Computed values

Formula	Space group	System	Functional	Remark	Result
S2SeTeZn4	Cm	-	PBEsol	-	V/N 22 Å3/atom
AsIn8P7	F-43m	-	r2SCAN	-	conduction-band effective mass 0.06 m_e
FrI6InLuRb	F-43m	-	r2SCAN+D4	-	formation enthalpy -1.6 eV/atom
MgO4Se	I-4	-	SevenNet-l3i5+D3(BJ) (machine-learned potential)	-	V/N 18 Å3/atom
RbKTe	P4/nmm	-	HSE06	-	computed minimum direct band gap 2.599 eV
BrCl3I8	P1	-1.5% biaxial strain in the (100) plane	r2SCAN+D3(BJ)	-	lowest zone-center optical phonon frequency (negative if imaginary) 14.20 cm⁻¹
magnesium cadmium zinc oxide (MgCd2Zn3O6)	P3m1	-	r2SCAN	-	formation enthalpy -1.6 eV/atom
magnesium cadmium tin sulfide (Mg2CdSnS4)	R3m	on the lattice of Mg2CdZnS4	PET-MAD-S 1.6 (machine-learned potential)	-	lowest zone-center optical phonon frequency (negative if imaginary) 74.38 cm⁻¹
barium strontium ruthenium selenide (Ba2SrRuSe6)	I4/m	-	PBEsol	without LO-TO splitting	top zone-centre optical mode 214 cm⁻¹
zinc-blende AsGa	F-43m	-	PBEsol	-	highest Γ-point phonon frequency of the simulation cell 262.4 cm⁻¹
aluminum niobium oxide (AlNbO4)	I4_1md	-	r2SCAN	-	conduction-band effective mass 2.01 m_e
CGe	Imm2	-	AFQMC	-	cohesive energy E_c 5.223 eV/atom
TaCuNi	P63/mmc	-	LDA	-	V/N 13 Å3/atom
Y2Cu2Te	P-6m2	-	MACE-MPA-0 (machine-learned potential)	without LO-TO splitting	top zone-centre optical mode 204 cm⁻¹
vanadium tungsten germanide (V6WGe)	Pm-3	-	PET-OMat-S (machine-learned potential)	-	Hill shear modulus 65.08 GPa; E_VRH 175.2 GPa; C11 290.0 GPa; C12 139.4 GPa; C44 59.02 GPa; Poisson's ratio (Voigt–Reuss–Hill average) 0.346
L10 AlTi	-	+3.6% shear strain between [001] and [110]	PET-OMAD-S (machine-learned potential)	-	lowest zone-center optical phonon frequency (negative if imaginary) 258.6 cm⁻¹
BaMnSb	P4/nmm	-	PBEsol	not the ground state	lowest zone-center optical phonon frequency (negative if imaginary) 37.73 cm⁻¹
Al4AsP2Sb	Amm2	-1.5% biaxial strain in the (001) plane	r2SCAN	-	energy relative to the unstrained structure 4.033 meV per atom; mean in-plane stress σ_∥ (positive = tensile) -1.891 GPa
C4GeSi3	P-43m	-	PET-OMAD-S (machine-learned potential)	-	Hill shear modulus 165.1 GPa; E_VRH 390.1 GPa; highest Γ-point phonon frequency of the simulation cell 802.1 cm⁻¹; E_mix (ref. SiC and GeC, both F-43m) 11.08 meV per atom; Poisson's ratio (Voigt–Reuss–Hill average) 0.182; calculated Vickers hardness (empirical relation) 24.93 GPa
Ti5WGa2	I4/mmm	-	r2SCAN	doubtful	room-temperature resistivity 86 uOhm cm
LuCuGa	P63/mmc	-	BEEF-vdW	-	V/N 19 Å3/atom
magnesium mercury zinc telluride (MgHgZn2Te4)	P3m1	-	PET-OMat-S (machine-learned potential)	-	Hill shear modulus 16.13 GPa; E_VRH 42.25 GPa; C11 59.02 GPa; C12 29.58 GPa; C13 20.36 GPa; C33 74.74 GPa
cadmium mercury magnesium sulfide (CdHgMg4S6)	P3m1	-	PBEsol	-	hole effective mass (harmonic mean over directions) 0.435 m_e; Hill shear modulus 17.08 GPa; E_VRH 46.68 GPa; C11 83.54 GPa; C12 50.52 GPa
Nb-Ir-Rh-Pt compound NbIrRhPt	Pmmm	-	HSE03	-	electronic density of states near the Fermi level (within about 0.2 eV) 0.525 states/eV per atom; mean Fermi velocity ⟨v_F⟩ 4.585 10⁵ m/s